DFT results

Crystal	Symmetry	System	Functional	Remark	Result
orthorhombic Pb3ZnSe2Te2	Amm2	-	DFT-PBEsol	doubtful	harmonic mean of the directional hole effective masses 0.328 m₀
tetragonal Si4C3Ge	I-42m	uniaxial strain ε = +1% along [110]	DFT-HSE06	-	average transverse strain -0.175 %
tetragonal BaPdSiGe2	I4mm	+3% biaxial strain parallel to (100), zero out-of-plane strain	DFT-r2SCAN	-	mean density of states in a window of roughly ±0.2 eV centred on EF 0.400 states/eV per atom; ΔE vs. the undeformed cell 19.33 meV/atom; mean biaxial stress (tension positive) 4.492 GPa
LuGaAl2S6	R3m	-	DFT-r2SCAN	-	harmonic mean of the directional hole effective masses 0.703 m₀